4H-carborundum, vanadium-for-Si substitution adjacent to an interstitial F atom, 4H polytype, silicon k site, +1 charge state, spin-1/2, approximate point group C1 by HSE -> summed spin population Σρ(C) -0.01 electrons, summed spin population Σρ(F) 0.02 electrons, summed spin population Σρ(Si) 0.04 electrons, summed spin population Σρ(V) 0.96 electrons